cubic ScAgLi₂ [Fm3̄m]; SevenNet-l3i5 (machine-learned potential); bulk modulus 45 GPa
Pb3GeSe4 [R-3m]; PET-OMAD-S (machine-learned potential); bulk modulus 51 GPa
tetragonal AlGaSnBi₂ [P4₂/mmc]; PET-OMat-S (machine-learned potential); bulk modulus 47 GPa
orthorhombic Ru₄Co₂PtNi [Amm2]; PET-OMat-S (machine-learned potential); bulk modulus 236 GPa
tetragonal U₂CoC₂ [I4/mmm]; HSE06; bulk modulus 205 GPa
tetragonal CrCo₂Ni₉ [P4/mmm]; PBEsol; bulk modulus 230 GPa
trigonal NaIrS₂ [P3̄m1]; PBEsol; bulk modulus 78 GPa
orthorhombic MgZnSeTe [Pmm2]; PBEsol; bulk modulus 48 GPa
orthorhombic Ni₂AlB₂ [Cmmm]; MACE-MPA-0 (machine-learned potential); bulk modulus 189 GPa
monoclinic Au₈Ba₂Bi₃Sb [Pm]; PET-MAD-S 1.6 (machine-learned potential) (remark: doubtful: it relaxed to a cell whose proportions differ from the given one's by over 8%); bulk modulus 50 GPa
monoclinic Ca₃Ga₄Sn₂ [C2/m]; PET-OMat-S (machine-learned potential); bulk modulus 41 GPa
cubic PbZrS₃ [Pm3̄m]; LDA; bulk modulus 89 GPa
monoclinic Sr₃RhC₃P₂N [Pm]; SevenNet-l3i5 (machine-learned potential); bulk modulus 32 GPa
tetragonal Ta₄Ni [I4/m]; MACE-MPA-0 (machine-learned potential); bulk modulus 184 GPa
tetragonal InAlAsSb [P4/mmm]; PET-MAD-S 1.6 (machine-learned potential); bulk modulus 63 GPa
orthorhombic Al₃Sb₂Se [Immm]; r2SCAN; bulk modulus 69 GPa
cubic NaBaCdSb [F4̄3m]; PET-OMat-S+D3(BJ) (machine-learned potential); bulk modulus 26 GPa
tetragonal Sn₄SSe₂Te [P4/mmm]; PBEsol; bulk modulus 54 GPa
tetragonal Nb₅WSi₄ [P4/mmm]; PET-OMat-S (machine-learned potential); bulk modulus 175 GPa
tetragonal V₂Fe₂PtNi₃ [I4mm]; PET-OMat-S (machine-learned potential); bulk modulus 188 GPa
monoclinic P₂Se₅ (diphosphorus pentaselenide) [C2/m]; rev-vdW-DF2; bulk modulus 29 GPa
monoclinic HfTi₂PdNi₃P₄ [Pm], at the lattice parameters of HfTi₂PdNi₃As₄; PBEsol; bulk modulus 108 GPa
trigonal Y₃P₂Bi [P3̄m1]; PET-OMat-S (machine-learned potential); bulk modulus 71 GPa
hexagonal Co₃Cu [P6̄m2]; PET-OMat-S (machine-learned potential); bulk modulus 172 GPa